Calculated properties

When 2H-CdS (P6₃mc) doped with Br at 6.25% of the S sites (1.2×10²¹ Br per cm³) (non-SOC calculation, ordered array of charge-neutral dopants, undoped r2SCAN+rVV10 cell parameters) is calculated with LAK on r2SCAN geometries (remark: not checked against measurements), the Fermi level above the conduction band edge (undoped host with as many electrons in jellium) is 1.286 eV. When bromine-doped cubic-phase ZnS (F-43m) (Br on 1.56% of S sites, 4.0×10²⁰ Br atoms per cm³) (periodic charge-neutral doping, pristine r2SCAN lattice constants, SOC not included) is calculated with r²SCAN (remark: not checked against measurements), the Fermi level above the conduction band edge (undoped host with as many electrons in rigid bands) is 0.732 eV and the density of states at the Fermi level (undoped host with as many electrons in rigid bands) is 1.1e+21 per eV per cm³. We ran TASK on r2SCAN geometries on the F-43m InAs host with zirconium incorporated at 3.12% of the indium lattice positions (5.6×10²⁰ cm⁻³) (periodic array of neutral dopants, at the undoped r2SCAN+rVV10 lattice, site symmetry 222, no spin-orbit coupling) (remark: not checked against measurements; another form is close in energy, and other methods may prefer it; dopant states pin the Fermi level, so the carrier count is an estimate) and found that its Fermi level above the conduction band edge (undoped host with as many electrons in rigid bands) is 0.484 eV and its density of states at the Fermi level (undoped host with as many electrons in rigid bands) is 1.4e+20 per eV per cm³. We ran HSE06 on r2SCAN geometries on MgZnO$_{2}$ in space group Pmc2₁ doped to 2.6×10²¹ cm⁻³ with Ce on the Mg sublattice (12.5% of sites) (ordered-alloy model without spin-orbit coupling, periodic arrangement of neutral dopant atoms, undoped bulk r2SCAN cell dimensions) (remark: not checked against measurements; the Fermi level is uncertain) and found that its Fermi level above the conduction band edge is 1.568 eV. We ran LAK on r2SCAN geometries on α-Ga$_{2}$O$_{3}$ (R-3c) doped with Ge on 1.56% of the Ga sites (6.5×10²⁰ cm⁻³) (periodic charge-neutral doping, pristine r2SCAN lattice constants, SOC not included) (remark: not checked against measurements) and found that its Fermi level above the conduction band edge (undoped host with as many electrons in rigid bands) is 0.864 eV and its density of states at the Fermi level (undoped host with as many electrons in rigid bands) is 1.3e+21 per eV per cm³. When cubic ZnS (F-43m) with Al on 3.12% of the Zn sites (8.0×10²⁰ cm⁻³) (periodic array of neutral dopants, at the undoped r2SCAN lattice, no spin-orbit coupling) is calculated with LAK on r2SCAN geometries (remark: not checked against measurements; the Fermi level is uncertain; the sampled k-points may miss some valleys), the Fermi level above the conduction band edge is 0.913 eV. When rutile GeO$_{2}$:Sb (P42/mnm) with Sb_Ge on 2.08% of Ge sites, 7.5×10²⁰ cm⁻³ (periodic charge-neutral doping, pristine r2SCAN lattice constants, SOC not included) is calculated with TASK on r2SCAN geometries (remark: not checked against measurements), the Fermi level above the conduction band edge (undoped host with as many electrons in rigid bands) is 0.834 eV and the density of states at the Fermi level (undoped host with as many electrons in rigid bands) is 1.6e+21 per eV per cm³. We ran r2SCAN on r2SCAN+rVV10 geometries on γ-InSe (R3m) with Si on 2% of the In sites (3.4×10²⁰ cm⁻³) (bulk layered crystal, periodic array of neutral dopants, site beside 3 Se and 1 In (in its layer's lower half, along z), at the undoped r2SCAN+rVV10 lattice, site symmetry 3m, no spin-orbit coupling) (remark: not checked against measurements; another form is close in energy, and other methods may prefer it) and found that its Fermi level above the conduction band edge (undoped host with as many electrons in rigid bands) is 0.726 eV and its density of states at the Fermi level (undoped host with as many electrons in rigid bands) is 3.5e+21 per eV per cm³. We ran TASK on r2SCAN geometries on α-Ga$_{2}$O$_{3}$ (R-3c) doped with Sn on 1.56% of the Ga sites (6.5×10²⁰ cm⁻³) (periodic charge-neutral doping, pristine r2SCAN lattice constants, SOC not included) (remark: not checked against measurements) and found that its Fermi level above the conduction band edge (undoped host with as many electrons in jellium) is 0.825 eV. When InAlP2 (P-4m2) with Si on 12.5% of the In sites (1.4×10²¹ cm⁻³) (ordered alloy, periodic array of neutral dopants, at the undoped r2SCAN lattice, no spin-orbit coupling) is calculated with TASK on r2SCAN geometries (remark: not checked against measurements), the Fermi level above the conduction band edge (undoped host with as many electrons in rigid bands) is 0.275 eV and the density of states at the Fermi level (undoped host with as many electrons in rigid bands) is 6.9e+21 per eV per cm³. When germanium-doped R3m InGaZnO$_{4}$ with a dopant concentration of 1.4×10²¹ cm⁻³ (11.1% of the zinc sites) (crystalline, separate Ga and Zn layers, periodic dopants (q = 0, site sym. m), undoped r2SCAN cell, w/o SOC) is calculated with HSE06 on r2SCAN geometries (remark: not checked against measurements), the Fermi level above the conduction band edge (undoped host with as many electrons in rigid bands) is 1.896 eV and the density of states at the Fermi level (undoped host with as many electrons in rigid bands) is 3e+21 per eV per cm³. When InAlP2 (P-4m2) with Si on 3.12% of the Al sites (3.4×10²⁰ cm⁻³) (ordered alloy, periodic array of neutral dopants, at the undoped r2SCAN lattice, no spin-orbit coupling) is calculated with TASK on r2SCAN geometries (remark: not checked against measurements), the Fermi level above the conduction band edge (undoped host with as many electrons in rigid bands) is 0.064 eV and the density of states at the Fermi level (undoped host with as many electrons in rigid bands) is 2.7e+21 per eV per cm³. We ran r²SCAN on MgZnO2 (Pmc21) with Hf on 6.25% of the Mg sites (1.3×10²¹ cm⁻³) (ordered alloy, periodic array of neutral dopants, at the undoped r2SCAN lattice, no spin-orbit coupling) (remark: not checked against measurements) and found that its Fermi level above the conduction band edge is 1.524 eV. When the F-43m AlAs host with sulfur incorporated at 3.12% of the arsenic lattice positions (6.8×10²⁰ cm⁻³) (periodic charge-neutral doping, pristine r2SCAN lattice constants, SOC not included) is calculated with TASK on r2SCAN geometries (remark: not checked against measurements), the Fermi level above the conduction band edge (undoped host with as many electrons in jellium) is 0.357 eV. We ran r²SCAN on the F-43m InSb host with germanium incorporated at 3.12% of the indium lattice positions (4.5×10²⁰ cm⁻³) (non-SOC calculation, ordered array of charge-neutral dopants, undoped r2SCAN+rVV10 cell parameters) (remark: not checked against measurements; the sampled k-points may miss some valleys) and found that its Fermi level above the conduction band edge (undoped host with as many electrons in jellium) is 0.938 eV. We ran r²SCAN on antimony-doped rutile GeO$_{2}$ (P42/mnm), 6.25% Ge-site substitution, 2.2×10²¹ cm⁻³ (periodic charge-neutral doping, pristine r2SCAN lattice constants, SOC not included) (remark: not checked against measurements) and found that its Fermi level above the conduction band edge (undoped host with as many electrons in rigid bands) is 1.567 eV and its density of states at the Fermi level (undoped host with as many electrons in rigid bands) is 3e+21 per eV per cm³. We ran TASK on r2SCAN geometries on wurtzite CdSe (P63mc) with Cl on 2.78% of the Se sites (4.9×10²⁰ cm⁻³) (periodic array of neutral dopants, at the undoped r2SCAN+rVV10 lattice, no spin-orbit coupling) (remark: not checked against measurements) and found that its Fermi level above the conduction band edge is 0.935 eV. When BAs (F-43m) with a substitutional silicon concentration of 1.1×10²¹ cm⁻³ (3.12% of the boron sublattice) (periodic charge-neutral doping, pristine r2SCAN lattice constants, SOC not included) is calculated with TASK on r2SCAN geometries (remark: not checked against measurements), the Fermi level above the conduction band edge (undoped host with as many electrons in jellium) is 0.313 eV. We ran r²SCAN on rhenium-doped R3m InGaZnO$_{4}$ with a dopant concentration of 1.4×10²¹ cm⁻³ (11.1% of the indium sites) (ordered uncharged dopants in a crystal with separate gallium and zinc layers, r2SCAN-optimized lattice of the undoped material, spin-orbit effects ignored) (remark: not checked against measurements) and found that its Fermi level above the conduction band edge is 1.265 eV. When MgZnO$_{2}$ in space group Pmc2₁ doped to 1.3×10²¹ cm⁻³ with In on the Mg sublattice (6.25% of sites) (ordered-alloy model without spin-orbit coupling, periodic arrangement of neutral dopant atoms, undoped bulk r2SCAN cell dimensions) is calculated with LAK on r2SCAN geometries (remark: not checked against measurements), the Fermi level above the conduction band edge (undoped host with as many electrons in rigid bands) is 1.084 eV and the density of states at the Fermi level (undoped host with as many electrons in rigid bands) is 2.3e+21 per eV per cm³. We ran LAK on r2SCAN geometries on wurtzite CdSe (P6₃mc) in which 2.78% of the Cd sites hold In, a dopant density of 4.9×10²⁰ cm⁻³ (non-SOC calculation, ordered array of charge-neutral dopants, undoped r2SCAN+rVV10 cell parameters) (remark: not checked against measurements) and found that its Fermi level above the conduction band edge (undoped host with as many electrons in rigid bands) is 1.016 eV and its density of states at the Fermi level (undoped host with as many electrons in rigid bands) is 1.1e+21 per eV per cm³. We ran TASK on r2SCAN+rVV10 geometries on γ-polytype InSe (R3m) where Cl occupies 3.12% of the Se sites, dopant density 5.3 × 10²⁰ cm⁻³ (layered bulk, periodic neutral impurities, site with 3 In neighbors in the layer's upper half (z), cell held at the host r2SCAN+rVV10 lattice, SOC neglected) (remark: not checked against measurements) and found that its Fermi level above the conduction band edge (undoped host with as many electrons in rigid bands) is 0.687 eV and its density of states at the Fermi level (undoped host with as many electrons in rigid bands) is 4.5e+21 per eV per cm³. When BP (F-43m) with S on 6.25% of the P sites (2.7×10²¹ cm⁻³) (periodic array of neutral dopants, at the undoped r2SCAN lattice, no spin-orbit coupling) is calculated with LAK on r2SCAN geometries (remark: not checked against measurements), the Fermi level above the conduction band edge (undoped host with as many electrons in rigid bands) is 0.460 eV and the density of states at the Fermi level (undoped host with as many electrons in rigid bands) is 9.4e+21 per eV per cm³. We ran LAK on r2SCAN geometries on the F-43m BAs host with tin incorporated at 1.56% of the boron lattice positions (5.7×10²⁰ cm⁻³) (periodic charge-neutral doping, pristine r2SCAN lattice constants, SOC not included) (remark: not checked against measurements) and found that its Fermi level above the conduction band edge is 0.159 eV.